reaction MoF3Cl(g) + e⁻ → MoF2Cl⁺(g) + F⁻(g) + e⁻ by r2SCAN-D4//ωB97X-D3(BJ) (remark: not checked against measurements) → thermochemical threshold energy at 0 K 10.54 eV
the reaction Co(CH3C(O)CHC(CH2)O)(acac)* → Co(acac)* + CH3C(O)CHC(CH2)O* on Co(0001), acac: acetylacetonate by RPBE//rev-vdW-DF2 (remark: no saddle, and the path may rise further) → energy of the proposed path's top above the adsorbed reactant 0.73 eV